First-principles data

crystal & system & functional & remark & quadrupole coupling C_Q of ¹⁷O [MHz] & field-gradient asymmetry η \\
\hline
a-InGaZnO4 cooled at a rate of 3 × 10¹² K/s & O atom (bonded to 3 Ga; to 2 Ga and 1 Zn without the defect; 1.52 Å from the defect) at an O vacancy holding one H (charge +1; as H on metal; the missing O was bonded to 3 Ga; nearest metals Ga at 1.6 Å, Ga at 2.1 Å, Ga at 2.7 Å, Ga at 2.8 Å and In at 3.3 Å) & r²SCAN & such values missed their lab check; a learned potential made the glass; includes a lasting rearrangement of the glass & 5.36 & 0.39 \\